Calculated properties

NiTiMg [No. 129]; DFT-r2SCAN; energy of formation: -0.23 eV per atom
Cr4TiZr [No. 164]; DFT-PBEsol; net moment: 0.00 μB per atom
ScTi2N2 [C2/m]; DFT-r2SCAN; net moment: 0.00 μB per atom
CaCu5-type lanthanum pentanickel (11-20) surface; DFT-r2SCAN; surface energy: 1.90 J/m²
TiNiTeO6 [No. 102]; DFT-r2SCAN; energy of formation: -1.88 eV per atom
Sn3La5 [No. 193], spin polarisation off; DFT-r2SCAN; shear modulus: 27.5 GPa; Young's modulus: 69.1 GPa
V2HfO6 [No. 136]; r2SCAN+U; net moment: 0.22 μB per atom
Ba2MgC6O6N6 [R-3]; DFT-HSE06; calculated band gap: 5.69 eV
Y5Al3C4 [C2/m], (31-2) surface; DFT-r2SCAN; work function: 3.50 eV
NaKCl2 [No. 166]; r2SCAN+rVV10; bulk modulus: 25 GPa
barium chloroiodide (BaICl) [No. 62]; DFT-HSE06; calculated band gap: 5.45 eV
Pd4Ti5P4 (110) surface [No. 87]; DFT-r2SCAN; surface energy: 1.54 J/m²